First-principles data

half-Heusler SnNiTi, +2.25% (001) biaxial strain, out-of-plane dimension fixed by DFT (LDA) -> calculated smallest direct gap 1.046 eV
hexagonal Na3Sb (P63/mmc) by DFT-PBEsol -> lowest Γ-point phonon frequency excluding acoustic modes (imaginary reported as negative) 45.09 cm^-1